Simulation summary

According to r²SCAN, V(O)[0] in Li2MgHfO4 (P2/c) has a change in net spin moment caused by a single vacancy of 0.00 μB.
At the r2SCAN+rVV10 level, V(Te)[0] in Na16Hg3Te8 (I4/mmm) shows a change in net spin moment caused by a single vacancy of 0.00 μB.
According to r²SCAN, V(O)[0] in Bi4Si3O12 (I-43d) has a change in net spin moment caused by a single vacancy of 0.00 μB.
At the r2SCAN+U level, v(V)[0] in Li2Al2VO5 (P-1) shows a change in net spin moment caused by a single vacancy of 1 μB.